Simulation summary

## Cu2MnSn (Cmcm), -0.75% equibiaxial strain in (100)
DFT (r2SCAN) results
longest center-to-vertex distance in the Cu coordination polyhedron: 3.050 angstrom
strain along the (100) plane normal: 0.691 %

## FeNiO6Sr2 (Fm-3m)
DFT (PBEsol) results
enthalpy of formation: -1.9 eV/atom

## C6NbTa4Ti (P3m1), [0001] axis strained uniaxially by +2.4%
DFT (PBE) results
calculated band gap: 0.0 eV

## O4Ru3 (Fd-3m), keeping the Fe3O4 lattice
DFT (PBEsol) results
density of electronic states g(E) within roughly 0.4 eV on either side of the Fermi level: 0.969 states/eV per atom
spin polarization ratio near the Fermi energy: -10.24 %
maximum spin magnetic moment on a single atom: 0.354 μ_B